Simulation summary

| compound | symmetry | case | theory | remark | result |
|---|---|---|---|---|---|
| Lu2ScAlO6 | C2/m | Ti substituting for Sc, 1 in 4 | DFT-r2SCAN | - | total magnetic moment per cell 1 μ_B; largest on-site spin moment 0.718 μ_B |
| Sc7NiI12 | R-3 | neutral Sc vacancy (10-fold site), 40-atom cell | DFT-PBEsol | - | total magnetic moment per cell 1 μ_B; largest on-site spin moment 0.241 μ_B |
| willemite (zinc orthosilicate) | - | gold on the zinc site (AuZn) (site 1 of 2), substituted fraction x = 1/12 | rMGGAC | - | total magnetic moment per cell 1.002 μ_B; largest on-site spin moment 0.527 μ_B |
| Cu7IrAl8O16 | P2/m | two solute atoms far from each other | BEEF-vdW | doubtful: the moment doesn't fit the electron count, so bands are partly filled on this k-mesh | total magnetic moment per cell 3.109 μ_B; largest on-site spin moment 0.901 μ_B |
| Na5PuO6 | C2/m | fluorine on the oxygen site (FO) (site 1 of 2), substituted fraction x = 1/18 | DFT-PBEsol | - | total magnetic moment per cell 4 μ_B; largest on-site spin moment 1.890 μ_B |
| stannite Cu2CdSiTe4 | I-42m | gallium on the cadmium site (GaCd), substituted fraction x = 1/4 | TPSSh | - | total magnetic moment per cell 1 μ_B; largest on-site spin moment 0.185 μ_B |
| Sr2CoZnO2Se2 | Cm | fluorine on the oxygen site (FO) (next to 1 Zn), substituted fraction x = 1/8 | LDA+U | doubtful | total magnetic moment per cell 0.185 μ_B; largest on-site spin moment 2.378 μ_B |
| WMo2Se2Te4 | P-6m2 | phosphorus on the tellurium site (PTe) (site 2 of 2), substituted fraction x = 1/16 | DFT-HSE06 | doubtful | total magnetic moment per cell 0.500 μ_B; largest on-site spin moment 0.086 μ_B |
| ordered Ba0.5Sr0.5FeO3 | P4/mmm | neutral strontium vacancy (VSr), supercell size: 40 atoms | DFT-PBEsol | doubtful: two programs disagree under PBEsol | total magnetic moment per cell 27.61 μ_B |
| LiLa2FeO6 | R-3 | Zn substituting for Fe, 1 in 4 | r²SCAN+rVV10 | not the ground state | total magnetic moment per cell 12 μ_B; largest on-site spin moment 2.434 μ_B |
| Mg3Pb3P2TeO14 | P321 | titanium on the phosphorus site (TiP), substituted fraction x = 1/4 | DFT-PBEsol | - | total magnetic moment per cell 1 μ_B; largest on-site spin moment 0.159 μ_B |
| Cs2SCl4Br2 | I4/mmm | selenium on the bromine site (SeBr), substituted fraction x = 1/8 | DFT (LDA) | - | total magnetic moment per cell 1 μ_B; largest on-site spin moment 0.775 μ_B |
| KLaO2 | P6_3/mmc | strontium on the potassium site (SrK), substituted fraction x = 1/8 | DFT-PBEsol | doubtful | total magnetic moment per cell 0.221 μ_B; largest on-site spin moment 0.010 μ_B |
| CaWO4 (calcium tungsten oxide) | I4_1/amd | tantalum on the tungsten site (TaW), substituted fraction x = 1/6 | optB88-vdW | - | total magnetic moment per cell 0.999 μ_B; largest on-site spin moment 0.178 μ_B |
| CsH | P-6m2 | neutral Cs vacancy, 36-atom cell | DFT-PBEsol | doubtful | total magnetic moment per cell 0.275 μ_B; largest on-site spin moment 0.007 μ_B |
| Y2CoAg | P4/mmm | Al substituting for Co, 1 in 8 | DFT-r2SCAN | doubtful | total magnetic moment per cell 5.019 μ_B |